Calculations on Si2H6 adsorbed on Ru/Si-terminated CsCl-type RuSi(110) with rev-vdW-DF2 (remark: an adsorbate has partly split) yield a shortest bond from adsorbate Si to surface Ru of 2.43 Å, a shortest bond from adsorbate H to surface Ru of 1.72 Å, a longest Si-H bond length within the adsorbate of 1.74 Å and a Si-Si bond length within the adsorbate of 2.88 Å.

With rev-vdW-DF2, we obtain for Si(CH3)2(OH) adsorbed on Ru(0001) a shortest bond from adsorbate Si to surface Ru of 2.39 Å, a shortest bond from adsorbate O to surface Ru of 2.23 Å, a longest C-Si bond length within the adsorbate of 1.91 Å and a Si-O bond length within the adsorbate of 1.76 Å.